a-As2Se3, one H2 molecule, at the transition state in the bottleneck of one simulation cell, centered 2.2 Å from the nearest atom of the unperturbed glass, shortest contact H···Se 2.59 Å | r2SCAN+rVV10 (remark: a learned potential made the glass; a lower path may be missing) | highest harmonic frequency from the guest-only partial Hessian 4270 cm⁻¹ | harmonic vibrational frequency of the guest's 2nd highest mode with the glass atoms frozen 570 cm⁻¹ | ω_harm of the guest (3rd highest mode, fixed host) 440 cm⁻¹ | 4th highest harmonic frequency of the guest (host atoms fixed) 330 cm⁻¹ | 5th highest harmonic frequency of the guest (host atoms fixed) 200 cm⁻¹
a-Ta2O5, one triplet O2 molecule, most stable site in a single supercell, center 2.45 Å from the nearest unperturbed host atom, shortest guest–host distance d(O–O) = 2.60 Å, static | r2SCAN+rVV10 (remark: a learned potential made the glass; the search can miss sites where the gas takes an electron or reacts) | highest harmonic frequency from the guest-only partial Hessian 1620 cm⁻¹ | harmonic vibrational frequency of the guest's 2nd highest mode with the glass atoms frozen 230 cm⁻¹ | ω_harm of the guest (3rd highest mode, fixed host) 150 cm⁻¹ | 4th highest harmonic frequency of the guest (host atoms fixed) 140 cm⁻¹ | 5th highest harmonic frequency of the guest (host atoms fixed) 130 cm⁻¹ | 6th highest harmonic frequency of the guest (host atoms fixed) 100 cm⁻¹
a-Nb2O5, one Kr atom, at one cell's bottleneck, in a ring of 6 Nb and 6 O atoms, centred 2.06 Å from the nearest atom of the undisturbed glass, closest contact Kr to O 2.77 Å, at the transition state | r2SCAN+rVV10 (remark: a learned potential made the glass; bonds of the glass change) | highest harmonic frequency from the guest-only partial Hessian 170 cm⁻¹ | harmonic vibrational frequency of the guest's 2nd highest mode with the glass atoms frozen 150 cm⁻¹
a-GeSe, one Ar atom, site of lowest insertion energy in one supercell, nearest atom of the unperturbed glass 2.19 Å from its center, tightest contact Ar–Se 3.14 Å, thermal motion neglected | r2SCAN+rVV10 (remark: a learned potential made the glass; bonds of the glass change) | highest harmonic frequency from the guest-only partial Hessian 150 cm⁻¹ | harmonic vibrational frequency of the guest's 2nd highest mode with the glass atoms frozen 100 cm⁻¹ | ω_harm of the guest (3rd highest mode, fixed host) 70 cm⁻¹
a-ZnSnO3, one H2 molecule, site of lowest insertion energy in one supercell, nearest atom of the unperturbed glass 2.32 Å from its center, tightest contact H–O 2.23 Å, thermal motion neglected | r2SCAN+rVV10 (remark: a learned potential made the glass; for the intact gas, which may also react with the glass) | highest harmonic frequency from the guest-only partial Hessian 4270 cm⁻¹ | harmonic vibrational frequency of the guest's 2nd highest mode with the glass atoms frozen 800 cm⁻¹ | ω_harm of the guest (3rd highest mode, fixed host) 640 cm⁻¹ | 4th highest harmonic frequency of the guest (host atoms fixed) 530 cm⁻¹ | 5th highest harmonic frequency of the guest (host atoms fixed) 340 cm⁻¹ | 6th highest harmonic frequency of the guest (host atoms fixed) 170 cm⁻¹
a-Si4O5N2, one Xe atom, at one cell's bottleneck, in a ring of 8 Si, 1 N and 7 O atoms, centred 1.84 Å from the nearest atom of the undisturbed glass, closest contact Xe to O 2.61 Å, at the transition state | r2SCAN+rVV10 (remark: a learned potential made the glass) | highest harmonic frequency from the guest-only partial Hessian 200 cm⁻¹ | harmonic vibrational frequency of the guest's 2nd highest mode with the glass atoms frozen 150 cm⁻¹
amorphous SnO2, one Ar atom, at one cell's bottleneck, centred 1.53 Å from the nearest atom of the undisturbed glass, closest contact Ar to O 2.51 Å, at the transition state | r2SCAN+rVV10 (remark: a learned potential made the glass; bonds of the glass change; what the saddle joins is unconfirmed; a lower path may be missing; the top is approximate, as no saddle converged) | highest harmonic frequency from the guest-only partial Hessian 300 cm⁻¹ | harmonic vibrational frequency of the guest's 2nd highest mode with the glass atoms frozen 250 cm⁻¹
a-GeSe2, one Ne atom, site of lowest insertion energy in one supercell, nearest atom of the unperturbed glass 3.33 Å from its center, tightest contact Ne–Se 3.34 Å, thermal motion neglected | r2SCAN+rVV10 (remark: a learned potential made the glass) | highest harmonic frequency from the guest-only partial Hessian 80 cm⁻¹ | harmonic vibrational frequency of the guest's 2nd highest mode with the glass atoms frozen 60 cm⁻¹ | ω_harm of the guest (3rd highest mode, fixed host) 50 cm⁻¹